DFT results

According to r2SCAN+SOC, Ag replacing Zn (Ag_Zn) in AuCu4Zn4 (I4/mmm, no. 139) (site fraction 1/12) (remark: doubtful) has a density of states within about 0.4 eV of the Fermi level of 0.290 states/eV per atom.
At the DFT-HSE06 level, the (100) surface of SrFe2NAs (Cmcm) (7.7 Å film) shows a computed band gap of 0.00 eV.
According to N12, a neutral In-site vacancy (V_In) (site 1 of 2) in In2AlBSb4 (P1, no. 1) (supercell size: 32 atoms) has a density of states within about 0.4 eV of the Fermi level of 0.265 states/eV per atom.
At the DFT-HSE06 level, a neutral Pd vacancy in a sheet of PdSeO3 (40-atom cell) shows a computed widest gap near the Fermi level of 1.611 eV, a computed gap between filled and empty levels of 0.260 eV, a net spin moment of the cell of 2 μB and a largest spin moment on one atom of 0.345 μB.
At the DFT-PBEsol level, Ca5Ag4Zn (P4/mmm) shows an elastic constant C33 of 56.59 GPa, an elastic constant C44 of 22.16 GPa, a Poisson's ratio (Hill average) of 0.329, a longitudinal speed of sound in a polycrystal of 3.601 km/s, a transverse speed of sound in a polycrystal of 1.820 km/s and an elastic Debye temperature of 210.6 K.
According to DFT-r2SCAN, O replacing N (O_N) in La3ZnN (R-3c, no. 167) (site fraction 1/6) has a lattice constant a of 7.114 Å, a lattice constant c of 17.63 Å, a mean distance from the doped site to its 6 nearest neighbours of 2.591 Å and a change in volume per atom of -0.380 %.
At the HISS level, a neutral Pt-on-Zr antisite in MgZrPtPd (F-43m) (32-atom cell) shows a density of states within about 0.4 eV of the Fermi level of 0.443 states/eV per atom.
At the rVV10 level, a neutral vanadium-site vacancy (v_V) (7-fold site) in V3O7 (trivanadium heptaoxide) (Pmmn, no. 59) (supercell size: 40 atoms) (remark: doubtful) shows a largest spin moment on one atom of 0.866 μB.
At the HISS level, the RhCo2Pt (100) surface (I-4m2, no. 119) (slab thickness = 5.5 Å) (remark: doubtful) shows a spin polarisation near the Fermi level of 9.68 %.
At the WC level, the Zr2Ti2CN3 (11-20) surface (R3m, no. 160) (slab thickness = 6.3 Å) shows a computed band gap of 0.00 eV.
At the DFT-r2SCAN level, the Mg2Pd (101) surface (I4/mcm, no. 140) (slab thickness = 10.5 Å) shows a mean distance to the nearest neighbour of 2.664 Å, a distance between the film's outermost nuclei of 8.924 Å and a shortest distance between two atoms of 2.615 Å.
According to DFT-r2SCAN, the Ir2PdGa3 (101) surface (P4/mmm, no. 123) (slab thickness = 8.4 Å) has a density of states within about 0.2 eV of the Fermi level of 0.370 states/eV per atom.
At the DFT (LDA) level, a neutral S vacancy (site 3 of 4) in K2B2S7 (P-1) (44-atom cell, from the pure elements) (remark: doubtful: it includes the strain energy of another functional's geometry) shows a defect formation energy of 1.06 eV.
At the DD-RSH-CAM level, C substituting for N (next to 1 Ge and 3 Sc) in Sc6ZnGeN8 (P-42m) (1 in 16) shows a computed widest gap near the Fermi level of 2.153 eV, a computed gap between filled and empty levels of 2.153 eV, a net spin moment of the cell of 1 μB and a largest spin moment on one atom of 0.504 μB.
According to DFT-r2SCAN, the (100) surface of AgVF6 (C2/m) (7.8 Å film) has a computed smallest direct gap of 1.126 eV.
According to DFT-PBEsol, Re replacing Ge (Re_Ge) in cristobalite-like germanium(IV) selenide (I-42d, no. 122) (site fraction 1/10) has a net spin moment of the cell of 1 μB and a largest spin moment on one atom of 0.471 μB.
At the DFT-r2SCAN level, a neutral Pt-site vacancy (V_Pt) (site 4 of 4) in Ca3LaPt8 (P1, no. 1) (supercell size: 36 atoms) shows a density of states within about 0.4 eV of the Fermi level of 0.562 states/eV per atom.
According to DFT-r2SCAN, a (10-10) surface slab of TaPd3 (approximately 14 Å in thickness, {10-10}-oriented with respect to the parent hexagonal axes) has a density of states within about 0.2 eV of the Fermi level of 0.548 states/eV per atom.
According to DFT-r2SCAN, the IrB3 (11-20) surface (P63/mmc, no. 194) (slab thickness = 4.4 Å) has a computed band gap of 0.00 eV.
At the DFT-PBEsol level, the (0001) surface of TiCo3 (P63/mmc) (14.4 Å film) (remark: doubtful) shows a net moment of 0.69 μB/atom.
According to DFT-HSE06, the (100) surface of AuAl8 (I4/mmm) (8.5 Å film) has a computed band gap of 0.00 eV.
According to DFT-PBEsol, Ti4Pd2SiGe3 (Amm2) has an energy of formation of -0.73 eV/atom.
At the DFT-HSE06 level, neutral antisite vanadium on the Cr sublattice in V2CrMn (Fm-3m, no. 225) (32-atom supercell, elemental reference states) (remark: doubtful: it includes the strain energy of another functional's geometry) shows a defect formation energy of -0.73 eV.
At the DFT-HSE06 level, a neutral Co-on-Y antisite in YMnCo4 (F-43m) (24-atom cell) (remark: doubtful) shows a net spin moment of the cell of 43.5 μB.
According to DFT (LDA), the Sc2S2Te (010) surface (Immm, no. 71) (slab thickness = 7.6 Å) has an ionization energy of 5.63 eV.
According to DFT (LDA), Ra2PdO3 (Immm, no. 71) (remark: doubtful: it includes the strain energy of another functional's geometry) has an energy of formation of -2.17 eV/atom.
According to DFT-PBEsol, the Cu3Al4 (11-20) surface (R3m, no. 160) (slab thickness = 4.1 Å) has a computed band gap of 0.00 eV.
According to DFT-HSE06, Er replacing Cd (Er_Cd) in CdO (cadmium monoxide) (Fm-3m, no. 225) (site fraction 1/16) has a net spin moment of the cell of 2.963 μB and a largest spin moment on one atom of 2.911 μB.
According to DFT-r2SCAN, Ta4Ag7PdCu4 (I4mm, no. 107) (remark: doubtful) has an energy of mixing from TaAg2Cu and TaPd2Cu in the P4/mmm structure of -0.938 meV/atom.
At the optB86b-vdW level, GaAl2N2As (P3m1, no. 156) shows a density of states within about 0.4 eV of the Fermi level of 0.131 states/eV per atom.
According to DFT (LDA), a neutral Ti vacancy (next to 2 Al, 2 Mo and 8 Ti) in Ti4MoAl3 (Cm) (32-atom cell, from the pure elements) (remark: doubtful: it includes the strain energy of another functional's geometry) has a defect formation energy of 2.86 eV.
At the rMS-RPBEl level, a 2D slab of OsO2Cl2 (I4/mmm, no. 139) (2-layer-thick film) shows a computed band gap of 0.00 eV.